gaseous Ti(N(CH3)2)2(SiH3)Cl; ωB97X-D3(BJ); electric dipole magnitude 4.27 D
gaseous AlMe2(nBu), name: butyldimethylaluminium; ωB97M-V without VV10//ωB97X-D3(BJ); permanent dipole moment (PDM) 0.97 D
gaseous Si(CH2Ph)(OMe)3; PBE0-D3(BJ); dipole moment of the molecule, μ 1.13 D; energy of the highest occupied molecular orbital -6.76 eV; calculated HOMO–LUMO gap 6.48 eV; zero-point vibrational energy 651.6 kJ/mol; molar entropy under standard conditions of pressure, 298 K 547 J/(mol K); harmonic wavenumber of the strongest infrared band 1146 cm^-1
gaseous Pb(OH)2; PBE0-D3(BJ); dipole moment of the molecule, μ 3.48 D; energy of the highest occupied molecular orbital -7.71 eV; calculated HOMO–LUMO gap 5.63 eV; zero-point vibrational energy 67.2 kJ/mol; molar entropy under standard conditions of pressure, 298 K 308 J/(mol K); harmonic wavenumber of the strongest infrared band 522 cm^-1